OH substituting for N in freestanding monolayer h-BN; dielectric-dependent range-separated hybrid r2SCAN (remark: one charge is never the lowest in HSE06 (negative U); such values missed their lab check); trap level Et − Ev (+/2+): 1.25 eV; CTL (+2/+1) w.r.t. vacuum: -6.60 eV; trap level Et − Ev (0/+): 0.87 eV; CTL (+1/0) w.r.t. vacuum: -6.97 eV
Sn_In defect in a free-standing InSe monolayer; r2SCAN+rVV10 (remark: such values missed their lab check); trap level Et − Ev (0/+): 1.48 eV; donor ionization energy (0/+): 0.59 eV; CTL (+1/0) w.r.t. vacuum: -4.79 eV; acceptor ionization energy (-/0): 1.95 eV; trap depth Ec − Et (-/0): 0.12 eV; CTL (0/-1) w.r.t. vacuum: -4.32 eV
double Se vacancy on adjacent sites of one atomic plane in an isolated puckered SnSe monolayer; dielectric-dependent range-separated hybrid r2SCAN (remark: one charge is never the lowest in HSE06 (negative U); an unsure charge correction; such values missed their lab check); trap level Et − Ev (2-/-): 1.37 eV; trap depth Ec − Et (2-/-): 0.82 eV; CTL (-1/-2) w.r.t. vacuum: -3.71 eV
HfZrO4 in P21, Ge on Zr's site, an ordered alloy; hybrid DFT (HSE06) (remark: the carriers may be the host's own; a charge may not be stable; the host's gap may be too narrow); trap level Et − Ev (0/2+): 1.00 eV; trap depth Ec − Et (0/2+): 4.74 eV
monoclinic HfO2 in P21/c, Li_{Hf}; r2SCAN with HSE06 band edges + a polaron self-interaction correction (remark: a charge may not be stable; the host's gap may be too narrow; the carriers probably lie mostly on the host's atoms); trap level Et − Ev (3-/2-): 1.60 eV; trap depth Ec − Et (3-/2-): 4.09 eV
sapphire (Al2O3), Ca_{Al}, net spin moment: 2 μB for charge +1, 1 μB for charge 0; DFT (r2SCAN) (remark: this method missed its lab check); trap level Et − Ev (0/+): 0.08 eV; donor ionization energy (0/+): 7.07 eV
diamond-cubic Ge in Fd-3m, interstitial W; DD-RSH-CAM (remark: an unsure finite-size correction; a lower state may be missing; spin-orbit coupling matters here, and is left out; less sure for a partly filled d or f shell; this method missed its lab check); trap level Et − Ev (0/+): 0.42 eV; donor ionization energy (0/+): 0.29 eV
Ti adatom on free-standing monolayer GaSe; hybrid DFT (HSE06) (remark: the same atoms are lower as another defect; such values missed their lab check); trap level Et − Ev (0/+): 1.30 eV; donor ionization energy (0/+): 1.55 eV; CTL (+1/0) w.r.t. vacuum: -5.01 eV; acceptor ionization energy (-/0): 2.28 eV; trap depth Ec − Et (-/0): 0.57 eV; CTL (0/-1) w.r.t. vacuum: -4.03 eV
α-quartz SiO2 in P3221, (H_{i}–V_{O}) defect complex, most stable configuration of each charge state; DFT (r2SCAN) (remark: not checked against measurements); trap level Et − Ev (-/+): 4.36 eV; pressure coefficient of the (+1/-1) transition level relative to the valence band maximum: 10 meV/GPa; pressure coefficient of the depth of the (+1/-1) charge transition level below the conduction band edge: 83 meV/GPa
4H-SiC, Nb_{Si}, substitutional site 2a, coordination number 4 with C ligands, mean bond length at the site 1.88 Å; G0W0 from r2SCAN + r2SCAN relaxation energies (remark: less sure for a partly filled d or f shell; the host's gap may be too narrow; not converged with the cell's size; not checked against measurements); trap level Et − Ev (0/+): 2.29 eV
Re on Mo's site in free-standing monolayer MoSSe (Janus 2H); r2SCAN+rVV10 (remark: such values missed their lab check); trap level Et − Ev (0/+): 1.16 eV; donor ionization energy (0/+): 0.50 eV; CTL (+1/0) w.r.t. vacuum: -4.72 eV; acceptor ionization energy (-/0): 1.94 eV; trap depth Ec − Et (-/0): -0.27 eV; CTL (0/-1) w.r.t. vacuum: -3.94 eV
orthorhombic Sb2Se3, Na_{Sb}, Wyckoff position 4c, coordinated by 6 Se at an average distance of 2.95 Å; r2SCAN+rVV10 with HSE06 band edges; trap level Et − Ev (2-/0): 0.38 eV; trap depth Ec − Et (2-/0): 1.03 eV
ZB GaAs, (H_{i}–N_{As}) defect complex, most stable configuration of each charge state; DD-r2SCAN; trap level Et − Ev (0/+): 0.91 eV; pressure coefficient of the (+1/0) transition level relative to the valence band maximum: -15 meV/GPa; pressure coefficient of the depth of the (+1/0) charge transition level below the conduction band edge: 128 meV/GPa
beta-Si3N4, (H_{i}–P_{Si}) defect complex, most stable configuration of each charge state; DD-r2SCAN (remark: the pair may not be bound; not checked against measurements); trap level Et − Ev (0/2+): 2.87 eV; pressure coefficient of the (+2/0) transition level relative to the valence band maximum: 9 meV/GPa; pressure coefficient of the depth of the (+2/0) charge transition level below the conduction band edge: 5 meV/GPa
zinc-blende Ge0.5Si0.5 in F-43m, Fe_{Si}; r2SCAN with HSE06 band edges (remark: less sure for a partly filled d or f shell; a charge may not be stable; this method missed its lab check); trap level Et − Ev (2-/-): 0.95 eV; trap depth Ec − Et (2-/-): 0.15 eV
F_S point defect in suspended monolayer 2H-WS2; hybrid DFT (HSE06) (remark: such values missed their lab check); trap level Et − Ev (0/+): 1.13 eV; donor ionization energy (0/+): 1.23 eV; CTL (+1/0) w.r.t. vacuum: -4.98 eV; acceptor ionization energy (-/0): 2.27 eV; trap depth Ec − Et (-/0): 0.10 eV; CTL (0/-1) w.r.t. vacuum: -3.85 eV
InGaZnO4 in P2/m, Zn on In's site, with its cations ordered, on the In site with 6 O neighbours at a mean 2.19 Å, net spin 1 μB at charge 0 and 0 μB at charge -1, in a metastable form at charge -1; DD-r2SCAN; acceptor ionization energy (-/0): 1.08 eV; trap depth Ec − Et (-/0): 3.01 eV
beta-Ga2O3 in C2/m, P_{i}; r2SCAN with HSE06 band edges (remark: a lower state may be missing; the host's gap may be too narrow); trap level Et − Ev (-/+): 3.27 eV; trap depth Ec − Et (-/+): 0.92 eV
an extra Zn atom in amorphous LaAlO3, mean over cells' lowest sites; DD-PBE0 on r2SCAN geometries (remark: not checked against measurements; a learned potential made the glass); trap level Et − Ev (0/2+): 4.39 eV
low-density amorphous SiO2 with a single Zn interstitial, mean of per-cell minimum-energy sites; DD-PBE0 on r2SCAN geometries (remark: not checked against measurements; the glass is a bond-switching model); trap level Et − Ev (0/2+): 5.39 eV
tetragonal perovskite BaTiO3, F_{i}; r2SCAN with HSE06 band edges (remark: the perfect host is probably unstable at 0 K; a lower state may be missing; the host's gap is unsure; the carriers probably lie mostly on the host's atoms); trap level Et − Ev (-/+): 2.35 eV; trap depth Ec − Et (-/+): 0.96 eV
Cu2O (copper(I) oxide) in Pn-3m, Er-on-Cu substitution; r2SCAN with HSE06 band edges (remark: spin-orbit coupling matters here, and is left out; may be too deep; the carriers probably lie mostly on the host's atoms; only probably shallow; 4f levels left out); trap level Et − Ev (0/+): 1.83 eV; donor ionization energy (0/+): 0.20 eV
ferroelectric LiNbO3 in R3c, N_{O}; r2SCAN with HSE06 band edges (remark: an unsure finite-size correction; the host's gap is unsure; this method missed its lab check); trap level Et − Ev (4+/5+): 1.62 eV; trap depth Ec − Et (4+/5+): 3.41 eV
tetragonal rutile SnO2, Ti_{Sn}, most stable configuration of each charge state; hybrid DFT (HSE06) (remark: not checked against measurements); trap level Et − Ev (0/+): 0.27 eV; pressure coefficient of the (+1/0) transition level relative to the valence band maximum: -10 meV/GPa; pressure coefficient of the depth of the (+1/0) charge transition level below the conduction band edge: 65 meV/GPa
rutile (TiO2), Ag_{Ti}; r2SCAN with HSE06 band edges (remark: less sure for a partly filled d or f shell; the host's gap is unsure); trap level Et − Ev (2-/-): 1.45 eV; trap depth Ec − Et (2-/-): 1.93 eV; trap level Et − Ev (3-/2-): 1.86 eV; trap depth Ec − Et (3-/2-): 1.52 eV
wurtzite AlN, Si_{i}; G0W0 from r2SCAN + r2SCAN relaxation energies (remark: a lower state may be missing; an unsure finite-size correction; the host's gap may be too narrow; not converged with the cell's size; not checked against measurements); trap level Et − Ev (0/2+): 4.09 eV
ordered Sc0.125Al0.875N in Cm, P_{i}, ordered alloy; DD-RSH-CAM (remark: a lower state may be missing; the guest may have taken a host atom's site; this method missed its lab check); trap level Et − Ev (3-/-): 5.54 eV; trap depth Ec − Et (3-/-): 0.47 eV
2H-MoTe2 in P63/mmc, Ru on Mo's site; G0W0 from r2SCAN + r2SCAN+rVV10 relaxation energies (remark: less sure for a partly filled d or f shell; a charge may not be stable; not converged with the cell's size; not checked against measurements); trap level Et − Ev (+/2+): 0.11 eV
Bi_O defect in a free-standing BiOCl monolayer; hybrid DFT (HSE06) (remark: the same atoms are lower as another defect; one charge is never the lowest in HSE06 (negative U); such values missed their lab check); trap level Et − Ev (0/+): 2.45 eV; donor ionization energy (0/+): 1.32 eV; CTL (+1/0) w.r.t. vacuum: -5.73 eV; acceptor ionization energy (-/0): 2.19 eV; trap depth Ec − Et (-/0): 1.58 eV; CTL (0/-1) w.r.t. vacuum: -5.99 eV
Si2N2O in Cmc21, Ti_{Si}, most stable configuration of each charge state; hybrid DFT (HSE06) (remark: not checked against measurements); acceptor ionization energy (-/0): 4.30 eV; pressure coefficient of the (0/-1) transition level relative to the valence band maximum: 30 meV/GPa; pressure coefficient of the depth of the (0/-1) charge transition level below the conduction band edge: 28 meV/GPa
rhombohedral Sb2Te3 in R-3m, Na_{i}; r2SCAN+rVV10 with HSE06 band edges + a hydrogenic model with r2SCAN's band mass (remark: an unsure finite-size correction; a lower state may be missing; spin-orbit coupling matters here, and is left out; this method missed its lab check); trap level Et − Ev (0/+): 0.43 eV; donor ionization energy (0/+): 0.00 eV
monoclinic As2Te3, Na_{As}, 4i lattice site, nearest-neighbour shell of 3 Te atoms, mean separation 2.66 Å; DD-RSH-CAM (remark: a lower state may be missing; spin-orbit coupling matters here, and is left out; this method missed its lab check); trap level Et − Ev (2-/0): 0.16 eV; trap depth Ec − Et (2-/0): 0.45 eV